First-principles data

With r2SCAN+rVV10, we obtain for tetragonal AuLiCs2I6 [I4/mmm] a magnetic moment per atom of 0.00 μB/atom.
Calculations on trigonal Be3Lu2Si3C6 [P31m] with r²SCAN yield a ΔEf of -0.22 eV atom⁻¹.
Measurements on BeI2 (phase not stated) find a formation enthalpy of -189 kJ/mol (298 K). Calculations on tetragonal BeI2 [P42/nmc] with r2SCAN+U+rVV10 yield a ΔEf of -0.62 eV atom⁻¹.
Calculations on triclinic CoMoO6H6 [P1] with r2SCAN+U+rVV10 yield a magnetic moment per atom of 0.21 μB/atom.
Calculations on tetragonal FeCuLuSrO5 [P4mm] with r2SCAN+U yield a magnetic moment per atom of 0.00 μB/atom.
Calculations on triclinic CoNiO2F [P-1] with r2SCAN+rVV10 yield a magnetic moment per atom of 0.00 μB/atom.
Calculations on tetragonal SnPbCs2Te4 [I-42m] with HSE06 yield a theoretical energy band gap of 1.08 eV.
Calculations on trigonal AlYTeO6 [P312] with PBEsol, at 300 K with vibrations yield a PBEsol volume at 300 K including vibrational effects of 11.95 Å³/atom.